HSE06-D3(BJ)//r²SCAN+rVV10 predicts that the etch step (*O)2SiF2 + F(g) → (*O)SiF3 + *O• (F• breaking the Si-O back bond, from the Si side; once the site has reacted with 1 HF) on amorphous SiO2 with 4.1×10¹⁴ F atoms/cm² (at a site where one Si atom starts bonded to F at 1.56, F at 1.57, O at 1.60, O at 1.60 Å, 1.45 nm² cell) (remark: not checked against measurements; one patch of a glass that a learned potential made; one site of one small amorphous model; the surface is metastable, as it has a lower form) has an adsorption energy before reaction (negative if bound) of -0.10 eV and a reaction energy (from the separated reactants to the product) of -0.83 eV.
r²SCAN ΔSCF predicts that an O atom (bonded to 2 Al at 1.66 to 1.70 Å with an angle of 145°; 4.0 Å into the amorphous Al2O3 from the electrode's outer plane) in a stack of amorphous Al2O3 between Pt(111) electrodes (remark: atoms' shifts narrowly missed their lab check; one small model of the interface; the oxide's binding energies are probably too high) has a core-level O 1s binding energy (from the Fermi level, calibrated to one measured line) of 529.66 eV.
rev-vdW-DF2//r²SCAN+rVV10 gives the etch step CCl4(g) → CCl3 (near the surface, with no covalent bond to it) + Cl (on 1 In) (CCl4 breaking its C-Cl bond) on bare InP(110) surface (1.47 nm² cell) (remark: not checked against measurements) an activation barrier (from the adsorbed state) of 0.51 eV, a transition-state energy (relative to the separated reactants) of 0.10 eV, a reverse barrier of 0.01 eV and an overall barrier (largest rise from any state to a later one) of 0.51 eV.
r2SCAN predicts that an In atom (bonded to 5 O; to 6 O without the defect; 2.34 Å from the defect) at an O vacancy holding two H (charge 0; as two H on metals; the missing O was bonded to 3 In; nearest metals In at 1.8 Å, In at 2.2 Å, In at 2.3 Å, In at 3.1 Å and In at 3.3 Å) in amorphous InZnO_x (In/Zn = 5/1) (remark: not checked against measurements; a learned potential made the glass; includes a lasting rearrangement of the glass; with the core hole its sign may differ) has an initial-state In 1s binding-energy shift (relative to its element's mean in the defect-free film) of 0.48 eV and an initial-state In 1s binding-energy shift (relative to the same atom without the defect) of 0.04 eV.
CCSD(T)//ωB97X-D3(BJ) predicts that the vapor-phase conversion of Al(CH3)2Cl to Al((CH3)3CNH)(CH3)2 by protonolysis with (CH3)3CNH2 (byproduct HCl) has a reaction enthalpy at 298 K of 72.7 kJ/mol.
r2SCAN predicts that an O atom (bonded to 1 Ga and 2 Zn; 3.92 Å from the defect) at interstitial H (charge +1; as a hydroxyl; nearest metals Ga at 2.4 Å, Zn at 2.5 Å, Zn at 2.6 Å, Ga at 2.8 Å and Ga at 3.1 Å) in amorphous GaZnO_x (Ga/Zn = 2/1) (remark: such values missed their lab check; a learned potential made the glass) has a quadrupole coupling C_Q of ¹⁷O of 5.58 MHz and a field-gradient asymmetry η of 0.51.
HSE06 predicts that the point defect Ca_{Y} in bixbyite Y2O3 (charge 0, spin 1/2, on the Y site with 6 O at a mean 2.28 Å, about C1 symmetry, nucleus: O with 3 Y at 2.30 to 2.53 Å and 1 Ca at 2.52 Å, with the most spin) (remark: a lower, rearranged state exists) has an isotropic ¹⁷O hyperfine coupling a of -36.1 MHz, an axial ¹⁷O hyperfine coupling b (A∥ = a + 2b) of -116 MHz, a quadrupole coupling eQVzz/h of ¹⁷O of -14.9 MHz, a field-gradient asymmetry η of 0.05, a net spin on the atom (in its Voronoi cell) of 0.796 electrons and a net s spin on the atom (in its PAW sphere) of 0.010 electrons.
rev-vdW-DF2 gives the reaction SiH2I2* → SiH2I* + I* on Ru/Si-terminated CsCl-type RuSi(110) precovered with 5.1 I per nm² (0.97 nm² cell) (remark: this method missed its lab check on clean surfaces' barriers; the barrier may be too low, as DFT didn't follow the whole path) an activation barrier from the adsorbed reactant of 0.68 eV, a reverse activation barrier from the separately adsorbed products of 1.08 eV and an energy of the transition state relative to the gas-phase reactant of 0.15 eV.
G0W0@ωB97X-D3(BJ)//ωB97X-D3(BJ) predicts that gaseous ZrCl2(OMe) (name: dichloro(methoxo)zirconium) (remark: not checked against measurements) has a binding energy of occupied level 1 (counted from the highest, with levels of like energy grouped) of 7.4 eV, a binding energy of occupied level 2 (counted from the highest, with levels of like energy grouped) of 11.4 eV, a binding energy of occupied level 3 (counted from the highest, with levels of like energy grouped) of 11.7 eV, a binding energy of occupied level 4 (counted from the highest, with levels of like energy grouped) of 12.0 eV, a binding energy of occupied level 5 (counted from the highest, with levels of like energy grouped) of 12.0 eV and a binding energy of occupied level 6 (counted from the highest, with levels of like energy grouped) of 12.8 eV.
HSE06 predicts that vanadium at the Si position in 4H-SiC [P6_3mc] (4H polytype, charge -1, spin 1, on the quasi-cubic site of Si, about C3v symmetry, nucleus: C with 3 Si at 1.84 to 1.85 Å and 1 V at 2.03 Å, 2.03 Å from the atom with the most spin, mean of 3 alike) has an isotropic ¹³C hyperfine coupling a of -12.5 MHz, an axial ¹³C hyperfine coupling b (A∥ = a + 2b) of 0.41 MHz, a net spin on the atom (in its Voronoi cell) of -0.001 electrons, a net s spin on the atom (in its PAW sphere) of -0.004 electrons and a net p spin on the atom (in its PAW sphere) of -0.019 electrons.
B2GP-PLYP-D3(BJ)//ωB97X-D3(BJ) gives the gas-phase dissociation Sn(Me-amd)2 → Sn(Me-amd) + Me-amd (Me-amd: N,N'-dimethylacetamidinato) (remark: not checked against measurements) a bond dissociation energy at 0 K of 3.26 eV.
r²SCAN+rVV10 predicts that polar orthorhombic (Pca21) HfO2 with Sc on 6.25% of the cation sites and compensating vacancies on 1.56% of the O sites ((001) film at +2% biaxial strain, one quasi-random Hf30Sc2O63 cell, lowest unconstrained path found for polarization reversal in 32 formula units) (remark: not checked against measurements; the path passes a structure below both polar states) has a switching barrier of 15.3 meV per formula unit.